Computed values

DFT-r2SCAN predicts that LiMgAlSe3 [P21] has a ΔEf of -1.33 eV/atom.